{"compound": "hexagonal Bi2Ge2Te5", "space_group": "P-3m1", "method": "rev-vdW-DF2", "density [g/cm³]": 7.09, "energy above competing phases [meV/atom]": 8, "experiment": "density = 7.244 g/cm³ (trigonal, calculated from lattice parameters)"}
{"compound": "As2 O7 Zn2", "space_group": "C2/m", "method": "r2SCAN meta-GGA", "density [g/cm³]": 4.98, "energy above competing phases [meV/atom]": 14, "cohesive energy [eV/atom]": 4.03}
{"compound": "Ge3 La6 N2", "space_group": "I4/mmm", "method": "r2SCAN meta-GGA", "density [g/cm³]": 5.97, "energy above competing phases [meV/atom]": 37, "cohesive energy [eV/atom]": 5.21, "states at Fermi level [per eV per atom]": 0.19}
{"compound": "Ca2ZnP2", "space_group": "Cmc21", "method": "r2SCAN+rVV10", "density [g/cm³]": 3.18, "energy above competing phases [meV/atom]": -62, "cohesive energy [eV/atom]": 3.81}
{"compound": "Cr2 O8 Sb1 Y1", "space_group": "P2_1", "method": "r2SCAN+U", "density [g/cm³]": 4.50, "energy above competing phases [meV/atom]": 232}
{"compound": "olivine-type Mg2SiSe4", "method": "r2SCAN meta-GGA", "density [g/cm³]": 3.97, "energy above competing phases [meV/atom]": -18, "cohesive energy [eV/atom]": 3.69}
{"compound": "V2F7", "space_group": "C2/c", "method": "r2SCAN+U", "density [g/cm³]": 3.03, "energy above competing phases [meV/atom]": 7}
{"compound": "Co1 Ru3", "space_group": "Cmmm", "method": "r2SCAN meta-GGA", "density [g/cm³]": 11.64, "energy above competing phases [meV/atom]": 249, "cohesive energy [eV/atom]": 5.66, "states at Fermi level [per eV per atom]": 0.94}
{"compound": "Cs1 Hg1 Nd1 Se3", "space_group": "Cmcm", "method": "r2SCAN+rVV10", "density [g/cm³]": 6.13, "energy above competing phases [meV/atom]": -16, "experiment": "density = 6.219 g/cm³ (orthorhombic, 153 K, calculated from X-ray cell)"}
{"compound": "Ca1 Ge2 Zn2", "space_group": "I4/mmm", "method": "r2SCAN meta-GGA", "density [g/cm³]": 5.47, "energy above competing phases [meV/atom]": 23, "cohesive energy [eV/atom]": 2.93, "states at Fermi level [per eV per atom]": 0.21}
{"compound": "olivine-type Cd2GeO4", "space_group": "Pnma", "method": "r2SCAN meta-GGA", "density [g/cm³]": 6.24, "energy above competing phases [meV/atom]": -33, "cohesive energy [eV/atom]": 4.05, "experiment": "density = 6.4 g/cm³ (olivine, direct density measurement)"}
{"compound": "Se3 Y2", "space_group": "Fddd", "method": "r2SCAN+rVV10", "density [g/cm³]": 4.82, "energy above competing phases [meV/atom]": -69, "cohesive energy [eV/atom]": 5.55, "experiment": "density = 5.13 g/cm³"}